We ran r2SCAN on Sn$_{2}$Si$_{2}$CGe$_{3}$ in Amm2 and found that its Γ-point frequency of the computational cell's topmost phonon branch is 542.6 1/cm.

We ran MACE-MPA-0 (machine-learned potential) on YLuTi$_{2}$N$_{2}$O$_{4}$ in C2 and found that its Γ-point frequency of the computational cell's topmost phonon branch is 789.8 1/cm.